When Mg+Ti co-substituted GaN in the zinc blende structure (cation site fractions: Mg 8.33%, Ti 8.33%) (zero stress, one Ga₄₀Mg₄Ti₄N₄₈ special quasirandom structure (SQS)) is calculated with r2SCAN (remark: not checked against measurements), the relative energy with respect to the wurtzite phase is 8.5 meV per formula unit.
When a surface O atom (bonded to Ti, and to Ti of the adsorbate; 0.3 Å below the adsorbate-free surface's top heavy atom) beside the adsorbed product of the step O-Ti(OiPr)3* + O3 → O-Ti(OiPr)2(OCMe2-OOOH)* (earlier: Ti(OiPr)4 binds at O-H and loses OiPr as iPrOH) on hydroxylated anatase TiO₂(001) at a terminal OH coverage of 4.7 nm⁻² (surface coverage 0.78 nm⁻²) is calculated with HSE06 ΔSCF on r2SCAN+rVV10 geometries (remark: its lab check passed, but had no case like this; the real surface's full reconstruction is left out; the product may have lower forms), the O 1s binding energy (referenced to the vacuum level of the adsorbate-free surface, calibrated to one measured line) is 535.46 eV and the O 1s binding energy shift relative to the substrate peak is -0.30 eV.
We ran ωB97X-D3(BJ) on gaseous Al(OSiF(OSiH3)2)(CH3CH(CH3)O)(CH3) and found that its dipole moment μ is 4.69 D.
We ran rev-vdW-DF2 on CO₂ on Mo(111) and found that its shortest O–Mo bond length between adsorbate and surface is 2.08 Å, its shortest C–Mo bond length between adsorbate and surface is 2.16 Å and its length of the O–C bond in the adsorbed state is 1.30 Å.
When an O atom (bonded to 2 Ga and 1 Zn at 1.82 to 1.96 Å) in amorphous In-Ga-Zn oxide (In:Ga:Zn = 1:3:2) (defect-free, quenched sample 7) is calculated with LAK on r2SCAN geometries (remark: such values missed their lab check; a learned potential made the glass), the ¹⁷O quadrupole coupling constant (C_Q) is 5.46 MHz.
We ran ωB97M-V/SMD//B3LYP-D4 with no outer waters on the aqueous conversion of [MoO2(C4H4O6)(OH)(H2O)]⁻ (distorted octahedral, singlet, ligand bound by 1 alcohol O and 1 carboxyl O, protonated at alcohol O and carboxyl O) to [MoO2(C4H4O6)(OH)]⁻ (octahedral, singlet, ligand bound by 1 alcohol O and 2 carboxyl O, protonated at alcohol O and carboxyl O) (balanced by liquid water; ligand, in any protonation state: L-tartrate) (remark: not checked against measurements) and found that its Gibbs energy change under standard-state conditions at 25 °C is -3.5 kJ mol⁻¹.
We ran ωB97M-V//r2SCAN+rVV10 on the reaction O-Hf(NEtMe)3* + H2O → O-Hf(NEtMe)2(OH)* + HNEtMe (co-reactant's ligand exchange; following O-H* + Hf(NEtMe)4 → O-Hf(NEtMe)3* + HNEtMe; the grafted Hf is bonded to two O and one OH of the surface) on hydroxylated monoclinic HfO₂(001) surface with a bridging OH density of 7.6 nm⁻² (lateral cell area of 1.06 nm²) (remark: r2SCAN+rVV10 missed its lab check on barriers; a higher saddle may lie on the way; the barrier may be largely the molecule's release from another site) and found that its barrier height referenced to the adsorbed state is 0.95 eV, its E_TS relative to separated reactants is -0.03 eV and its E_a,rev (from adsorbed products) is 1.17 eV.
When the reaction Al(N(CH3)2)(CH3)2* → Al(CH3)2* + N(CH3)2* on Al/Sc-terminated Al3Sc(111) is calculated with rev-vdW-DF2 (remark: this method missed its lab check), the intrinsic activation energy of the surface step, from the adsorbed reactant is 0.61 eV and the transition-state energy relative to the gas-phase reactant is -1.04 eV.
We ran harmonic transition-state theory on optB88-vdW//rev-vdW-DF2 on the splitting of surface-bound Ta(HCl)NCl₂ into surface-bound TaNCl₂ and HCl on the nitrogen-terminated (101̄1) face of the epsilon phase of TaN (remark: the same calculation in rev-vdW-DF2 missed its lab check on barriers; freeing the products takes more than this barrier; no saddle was found on the path; a reactant or product has no intact minimum) and found that its log10 of the forward rate constant in s⁻¹ at 200 °C is 12.9, its log10 of the forward rate constant in s⁻¹ at 300 °C is 13.0 and its log10 of the forward rate constant in s⁻¹ at 400 °C is 13.1.
When the band of the antisymmetric Hf-N stretch of N bonded to two C and Hf (mixed with the rock of CH3 bonded to N; skeletal bend at N bonded to two C and Hf; one mode per cell) at the reacting site after the step O-H* + Hf(NEtMe)4 → O-Hf(NEtMe)3* + HNEtMe on Ge(100)-(2×1), with one OH and one H on each dimer, and every OH on the same side of the row (1.3 nm² cell) is calculated with r2SCAN+rVV10 (remark: not checked against measurements; this method's intensities are noisy on Si and Ge, and weak ones by twofold or more; the product may have lower forms), the infrared intensity I_⊥ (per cell, field perpendicular to the surface plane) is 0.2 km/mol.
When the dissociation of adsorbed NH₃ into adsorbed NH₂ and H on Ru(0001) with 1.3 preadsorbed ethylbenzene molecules per nm² (1.59 nm² cell, PhEt: ethylbenzene) is calculated with r2SCAN+rVV10//rev-vdW-DF2 (remark: the same calculation in rev-vdW-DF2 missed its lab check on clean surfaces' barriers), the intrinsic activation energy of the surface step, from the adsorbed reactant is 1.40 eV, the reverse reaction barrier with respect to separately adsorbed products is 1.61 eV and the transition-state energy relative to the gas-phase reactant is 0.30 eV.
We ran r2SCAN on an O vacancy with added F near the interface of amorphous SiO2 on amorphous InGaZnO4 (model 2) (1.7 Å into the amorphous SiO2 from interface 1) (remark: one site in one model; includes a wider rearrangement of the stack; a nearby site is lower; a lower state of another sort isn't counted; not checked against measurements) and found that its E_b (positive if bound) vs. interstitial F 5.4 Å into amorphous SiO₂, E_F at the valence band maximum of amorphous InGaZnO₄ is 3.32 eV and its binding energy of F relative to interstitial F at 5.4 Å into the amorphous SiO₂, positive for bound, E_F at the a-InGaZnO₄ midgap is 4.08 eV.
When N on O's site in amorphous In-Ga-Zn oxide (In:Ga:Zn = 1:4:1) (at an O site originally bonded to Ga at 1.88 Å, Ga at 1.89 Å, Ga at 2.00 Å) is calculated with HSE06 (remark: a learned potential made the glass; not checked against measurements, and a related check on crystals missed; a single hole may be bound too weakly; one site in one model; may include the glass's own relaxation; includes a lasting rearrangement of the glass), the charge-state transition level (+/0) under the CBM is 1.32 eV and the charge-state transition level (+/0) referenced to the VBM is 1.70 eV.
When Br at the O position in alpha-alumina (R3̄c, rhombohedral) (total magnetic moment 1 μB for q = +2 and 0 μB for q = +1, metastable configuration at q = +1) is calculated with r2SCAN (remark: one charge is never the lowest (negative U); such energies were too low in their lab check), the E_em for electron capture at q = +2 (vertical, if radiative) is 5.67 eV and the E_opt (vertical), hole photoionization to the valence band from charge +2 is 1.48 eV.
When the gas-phase reaction GaMe3(NH2Me) → GaMe3 + MeNH2 is calculated with PBE0-D3(BJ) (remark: this method missed its lab check), the bond dissociation enthalpy, ΔH_298 is 77.1 kJ mol⁻¹ and the entropy change of the reaction at 298 K and 1 bar is 159 J/(mol K).
We ran r2SCAN on F on O's site next to interstitial H in Si2N2O (Cmc21) (charge -2, C1 symmetry, local vibrational mode: the only one, mainly a stretch of Si-H) (remark: the structure may be metastable in r2SCAN) and found that its harmonic wavenumber is 1792 cm^-1 and its harmonic frequency with the defect's H replaced by D is 1286 cm^-1.